| Formula | Symmetry | System | Theory | Remark | Result | experiment |
|---|---|---|---|---|---|---|
| Heusler TiFe2Sn | No. 225 | - | PET-OMat-S (machine-learned potential) | - | ΔH_f -0.3 eV per atom | - |
| chalcopyrite AgGaS2 | I-42d | - | HSE06 hybrid DFT | - | calculated min. direct gap 2.233 eV | band gap 2.62 eV (298 K) |
| Ta3Nb3As3Sb2P | C2 | - | optPBE-vdW | - | atomic volume 19 Å³/atom | - |
| RbScS2 | No. 164 | - | r2SCAN meta-GGA | - | lowest optical phonon frequency at Γ (imaginary shown as negative) 73.86 cm-1; mean phonon thermal conductivity κ_ph at a temperature of 300 K 4.908 W m-1 K-1; κ_L perpendicular to c at 300 K 5.606 W m-1 K-1; c-axis lattice thermal conductivity at 300 K 3.512 W m-1 K-1; directionally averaged lattice thermal conductivity at 300 K without isotope scattering 4.937 W m-1 K-1 | - |
| Ga2AlAs3 | No. 156 | under 4 GPa pressure | DFT (PBEsol) | doubtful: two programs disagree under PBEsol | c-axis lattice thermal conductivity at 300 K 29.53 W m-1 K-1 | - |
| Ir2PdGa3 | No. 123 | - | HSE06 hybrid DFT | - | bulk modulus 206 GPa | - |
| Na2ZnSnSeS3 | No. 8 | - | TASK | - | calculated band-gap energy 2.3 eV | - |
| Fe2SnPb | No. 44 | - | DFT (PBEsol) | - | bulk modulus 93 GPa | - |
| Mg4CdS5 | No. 119 | - | PET-OMAD-S (machine-learned potential) | - | lowest optical phonon frequency at Γ (imaginary shown as negative) 51.99 cm-1; mean phonon thermal conductivity κ_ph at a temperature of 300 K 8.847 W m-1 K-1; κ_L perpendicular to c at 300 K 11.01 W m-1 K-1; directionally averaged lattice thermal conductivity at 300 K without isotope scattering 9.092 W m-1 K-1 | - |
| Mg2ZnN2 | I4/mmm | -1.2% biaxial strain in the (100) plane | HSE06 hybrid DFT | - | calculated band-gap energy 1.2 eV | - |
| Sn4S2SeTe | No. 12 | - | DFT (PBEsol) | - | ΔH_f -0.4 eV per atom | - |
| BaAg3Ga | No. 107 | - | DFT (PBEsol) | without LO-TO splitting | highest phonon wavenumber at q = 0 (without LO–TO splitting) 177 cm-1 | - |
| ZrSSe | No. 186 | - | MS-PBEl | doubtful: it includes the strain energy of another functional's geometry | E − E(P3m1) -0.53 meV/atom | - |
| Hf3SiO8 | No. 121 | - | TASK | - | calculated band-gap energy 5.9 eV | - |
| RbLi2BiBr3Cl3 | No. 1 | - | AM05 | doubtful | orientationally averaged effective hole mass (harmonic average) 2.518 m0 | - |
| Ni3SnN | No. 221 | - | HSEsol | - | calculated band-gap energy 0.0 eV | - |
| Co3Zn | No. 123 | - | rev-vdW-DF2 | - | atomic volume 11 Å³/atom | - |
| Si4GeSn3 | No. 8 | -3% axial strain along [100] at fixed cross-section | r2SCAN meta-GGA | - | ⟨d_NN⟩ 2.458 Å; minimum first-shell distance around Sn 2.543 Å; distance from Sn to its farthest first-shell neighbor 2.711 Å | - |
| Y6Si3Te2S | No. 12 | - | HSE06 hybrid DFT | - | atomic volume 26 Å³/atom | - |
| Sc2InY2N5 | No. 12 | - | PET-OMAD-S (machine-learned potential) | - | VRH shear modulus G 111.9 GPa; aggregate Young's modulus Y (VRH) 275.6 GPa; polycrystalline Poisson's ratio ν (Hill average) 0.232; aggregate compressional wave velocity V_P 7.359 km s⁻¹; transverse wave speed c_T in a polycrystalline solid 4.349 km s⁻¹; Debye temperature Θ_D from the average sound velocity 614.8 K | - |
| Cd3ZnSe4 | No. 160 | - | TPSS | doubtful: it includes the strain energy of another functional's geometry | ΔH_f -0.6 eV per atom | - |
| lithium thioantimonate (Li3SbS4) | No. 121 | - | PET-OMat-S+D3(BJ) (machine-learned potential) | - | ΔH_f -1.0 eV per atom | - |
| CsSrCO3F | No. 187 | -0.75% isotropic strain within the (11-20) plane | r2SCAN meta-GGA | - | calculated band-gap energy 4.9 eV | - |
| Sr2ZrTiO6 | Pm | - | SevenNet-0 (machine-learned potential) | without LO-TO splitting | highest phonon wavenumber at q = 0 (without LO–TO splitting) 801 cm-1 | - |